Computed values

CoPtSe₄ in C2/m | DFT-LDA (remark: doubtful: it includes the strain energy of another functional's geometry) | ΔE vs. P2/m order -0.770 meV per atom
ordered PbS₀.₂₅Se₀.₅Te₀.₂₅ in Imma, Imma configuration, 46% heteroatomic pairs | DFT (PBEsol) | ΔE vs. P2/m order -0.025 meV per atom
Au4SnGeSb2 in Imma, Imma order with 46% unlike pairs | r2SCAN+SOC (remark: doubtful: it includes the strain energy of another functional's geometry) | ΔE vs. P2/m order 0.126 meV per atom
ordered Hf₀.₅Ti₀.₅Te₂ in P1̄ | HSE06+D3(BJ) (remark: doubtful: it includes the strain energy of another functional's geometry) | ΔE vs. P2/m order -1.657 meV per atom
BaSrCdLaTe₄ in Imma, Imma configuration, 50% heteroatomic pairs | DFT (PBEsol) | ΔE vs. P2/m order 1.491 meV per atom
MgPbSn₂Te₄ in Cmmm | PET-OMAD-S (machine-learned potential) | ΔE vs. P2/m order -17.09 meV per atom
ScAgSn₂Se₄ in P1 | BLYP (remark: doubtful: it includes the strain energy of another functional's geometry) | ΔE vs. P2/m order -33.20 meV per atom